Calculated properties

compound	space group	case	functional	result
Ag2YGaGeO6	C2	pressure: 6 GPa	PBEsol	V/N 12.9 Å^3/atom
La3Pt3Bi4	I-43d	-1% biaxial strain parallel to (001)	PET-OMAD-S (machine-learned potential)	strain energy E_s 1.608 meV/atom; mean in-plane stress (negative in compression) -1.027 GPa